Calculations on Pd on Al's site in wurtzite AlN (P63mc) (charge -3, no free-carrier scattering, averaged over directions) with PBEsol (partly with r2SCAN force constants) + T-matrix and Boltzmann transport (remark: the same calculation in r2SCAN missed its lab check on dopants that give free carriers; the defect's scattering is probably a little low; from a small supercell, whose images affect the defect strongly; rough, as an atom is too loosely held to be harmonic) yield a phonon thermal conductivity at room temperature and a defect density of 1 × 10¹⁷ cm⁻³ of 311 W m-1 K-1, a phonon heat conductivity for 1 × 10¹⁸ defects per cubic centimetre at room temperature of 300 W m-1 K-1, a lattice thermal conductivity κ_l (300 K, 1e19 defects/cm³) of 235 W m-1 K-1, a lattice contribution to the thermal conductivity at room temperature with 1 × 10²⁰ defects per cm³ of 97.3 W m-1 K-1 and a 300 K lattice thermal conductivity at a defect density of 1E21 cm-3 of 23.4 W m-1 K-1.
With PBEsol (partly with r2SCAN force constants) + T-matrix and Boltzmann transport, we obtain for the Gd_Ga defect in β-Ga2O3 (octahedral Ga site, neutral charge state, directionally averaged) (remark: the same calculation in r2SCAN missed its lab check) a phonon thermal conductivity at room temperature and a defect density of 1 × 10¹⁷ cm⁻³ of 17.0 W m-1 K-1, a phonon heat conductivity for 1 × 10¹⁸ defects per cubic centimetre at room temperature of 16.8 W m-1 K-1, a lattice thermal conductivity κ_l (300 K, 1e19 defects/cm³) of 15.9 W m-1 K-1, a lattice contribution to the thermal conductivity at room temperature with 1 × 10²⁰ defects per cm³ of 12.3 W m-1 K-1 and a 300 K lattice thermal conductivity at a defect density of 1E21 cm-3 of 6.32 W m-1 K-1.